* O4TiV (Cmmm, no. 65): r²SCAN G 123 GPa, Young's modulus E 318 GPa
* IrMg6O36V11 (Cm, no. 8): r²SCAN G 44 GPa, Young's modulus E 111 GPa
* Ba2Li6SrTe6 (R-3, no. 148): r²SCAN+rVV10 G 19 GPa, Young's modulus E 47 GPa
* InSb3O6(PO4)2 (C2/m): r²SCAN+rVV10 G 26 GPa, Young's modulus E 71 GPa
* CaZrN2 (C2/c): r²SCAN G 129 GPa, Young's modulus E 308 GPa
* F4NaTl (P6_3mc, no. 186): r²SCAN G 22 GPa, Young's modulus E 58 GPa
* Hf7O16Pb (P1, no. 1): r²SCAN G 108 GPa, Young's modulus E 273 GPa
* Ti4Co7Si4 (P42/nmc): r²SCAN G 112 GPa, Young's modulus E 286 GPa
* Al2LiRh (Cmme, no. 67): r²SCAN G 77 GPa, Young's modulus E 193 GPa
* RuTe2Zr6 (P-62m, no. 189): r²SCAN G 62 GPa, Young's modulus E 159 GPa
* BiMg2Mo6O24Sc (Pc, no. 7): r²SCAN G 22 GPa, Young's modulus E 49 GPa
* ordered Ba0.5Sr0.5Ru2As2 (P4/mmm, no. 123): r²SCAN G 42 GPa, Young's modulus E 109 GPa